First-principles data

Calculations on Mg1 Ni1 Si1 [I4/mmm] with r2SCAN+rVV10+SOC yield a DOS near E_F (about ±0.4 eV) of 0.494 states/eV per atom.
Calculations on the As3 B2 In2 Sb1(010) surface [Cm] (7.4 Å thick film) with DFT-HSE06 yield a calculated minimum vertical band gap of 1.264 eV.